Simulation summary

Crystal & Case & Theory & Remark & ¹¹⁵In quadrupolar coupling constant C_Q [MHz] \\
\hline
InGaZnO$_4$ in a low-density amorphous state at 5.53 g/cm³ & In atom (bonded to 6 O at 2.06 to 2.36 Å), defect-free, quenched sample 8 & r²SCAN with semicore states & such values missed their lab check, which had only other elements; a learned potential made the glass & 220 \\